DFT results

DD-PBE0 run on H_O in low-density a-InGaZnO4 (5.24 g/cm³), Fermi level at the conduction band minimum, against ½O2 and ½H2 (remark: a learned potential made the glass; not checked against measurements; some of its traps are shallow in r2SCAN, and may ionise in a larger cell) finished: standard deviation over sites of the formation energy (charge -1) = 0.52 eV
B3LYP-D4/C-PCM run on oxidation of the Si–Ge bond in the SiGe cluster model SiH2(OH)-GeH3 by H2O2 in aqueous solution, 3 further explicit waters, etchant at 1 mol/L, multistep oxidation (remark: this method missed its lab check; ωB97M-V's barriers for Ge and SiGe are far above those from measured etch rates) finished: Gibbs energy rise at 25 °C (between the two points that set ωB97M-V's barrier) = 76.2 kJ/mol
DFT-r2SCAN run on rutile stannic oxide, Ag_{Sn}, charge +1 finished: Bader charge of O (mean over 6 atoms 2.0 Å from the defect's centre) = -1.05 e, Bader charge of Sn (mean over 2 atoms 3.2 Å from the defect's centre) = 2.58 e, Bader charge of O (mean over 4 atoms 3.6 Å from the defect's centre) = -1.28 e, Bader charge of Sn (mean over 3 atoms 3.7 Å from the defect's centre) = 2.58 e, Bader charge of O (mean over 2 atoms 4.6 Å from the defect's centre) = -1.26 e
ωB97M-V/SMD//B3LYP-D4 with no outer waters run on In(C7H6N2)(H2O)5³⁺ (aq), octahedral, singlet, ligand bound by 1 ring N, protonated at ring N; ligand, in any protonation state: benzimidazole finished: HOMO energy = -9.283 eV, LUMO energy (may be a diffuse state) = -0.064 eV, continuum solvation energy = -1745.7 kJ/mol, dipole moment (about the center of mass) = 13.87 D